Computed values

Compound, Space group, Case, Theory, Remark, Result
gaseous Ge(NH2)4, -, name: tetraaminogermane, G0W0@ωB97X-D3(BJ)//ωB97X-D3(BJ), -, "binding energy of occupied level 1 (counted from the highest, with levels of like energy grouped) 9.4 eV; binding energy of occupied level 2 (counted from the highest, with levels of like energy grouped) 10.3 eV; binding energy of occupied level 3 (counted from the highest, with levels of like energy grouped) 11.1 eV; binding energy of occupied level 4 (counted from the highest, with levels of like energy grouped) 12.6 eV; binding energy of occupied level 5 (counted from the highest, with levels of like energy grouped) 13.7 eV; binding energy of occupied level 6 (counted from the highest, with levels of like energy grouped) 15.9 eV"
TaN, P-62m, "Mg migration by the vacancy mechanism, on Ta's site, paired with a vacancy of Ta", PBEsol on r²SCAN geometries, the same calculation in r2SCAN missed its lab check; may not be converged with the cell's size, activation energy of diffusion at a fixed vacancy concentration 4.48 eV
low quartz (SiO2), -, "Al–Na defect pair (Al_Si–Na_i), charge -1, spin 1/2, about C1 symmetry, nucleus: Al with 4 O at 1.71 to 1.78 Å, part of the defect, 3.24 Å from the atom with the most spin", PBEsol on HSE06 geometries, this charge is never the stable one; the isotropic part lacks core polarization, isotropic ²⁷Al hyperfine coupling a 3.15 MHz; axial ²⁷Al hyperfine coupling b (A∥ = a + 2b) -0.26 MHz
"hydroxylated α-Al2O3(0001), with 15.3 bridging OH per nm²", -, "surface O atom (bonded to 2 Al, and to Al of the adsorbate; accepting an H bond from O; level with the adsorbate-free surface's top heavy atom) beside the adsorbed product of the step O-AlH2(NEtMe2)* + H2O → O-AlH(OH)(NEtMe2)* + H2 (earlier: AlH3(NEtMe2) binds at O-H and loses H as H2), coverage 0.73 per nm²", HSE06 ΔSCF on r²SCAN+rVV10 geometries, "its lab check passed, but had no case like this; the product may have lower forms", "core-level O 1s binding energy (from the vacuum level of the adsorbate-free surface, calibrated to one measured line) 533.38 eV; core-level O 1s binding-energy shift (relative to the substrate's own line) -0.77 eV"
amorphous In-Ga oxide (In:Ga = 1:5), -, "O atom (bonded to 3 Ga; 2.46 Å from the defect) at interstitial H (charge -1; as H on metal; nearest metals Ga at 1.6 Å, Ga at 1.7 Å, Ga at 2.7 Å, Ga at 3.1 Å and Ga at 3.1 Å)", DFT-r2SCAN, "not checked against measurements; a learned potential made the glass; usually not the lowest form at this charge; without the cell's charged background, about 0.2 eV higher per unit of positive charge; with the core hole its sign may differ", initial-state O 1s binding-energy shift (relative to its element's mean in the defect-free film) -0.31 eV; initial-state O 1s binding-energy shift (relative to the same atom without the defect) -0.20 eV
a-In-Ga-O (cation ratio In:Ga = 2:1), -, "O atom (bonded to 3 Ga; 3.92 Å from the defect) at interstitial H (charge -1; as H on metal; nearest metals In at 1.7 Å, In at 2.7 Å, In at 2.9 Å, In at 3.3 Å and In at 3.4 Å)", HSE06 on r²SCAN geometries, such values missed their lab check; a learned potential made the glass; usually not the lowest form at this charge; includes a lasting rearrangement of the glass, quadrupole coupling C_Q of ¹⁷O 5.75 MHz
gas-phase ion-pair formation e⁻ + NiF(iPr-amd) → Ni(iPr-amd)⁺ + F⁻ + e⁻, -, "iPr-amd: N,N'-diisopropylacetamidinato", PBE0-D3(BJ)//ωB97X-D3(BJ), not checked against measurements, thermochemical threshold energy at 0 K 7.89 eV
"Si(100)-(2×1) with every dimer capped by one NH2 and one H, the NH2 groups aligned on one side of the row", -, "O atom (in CO2; bonded to C, and to Si of the surface) of reacted CO2 (inserted into a surface Si-Si bond), coverage 0.85 per nm²", r²SCAN ΔSCF on r²SCAN+rVV10 geometries, other products may be lower, "core-level O 1s binding energy (from the vacuum level of the adsorbate-free surface, calibrated to one measured line) 536.26 eV"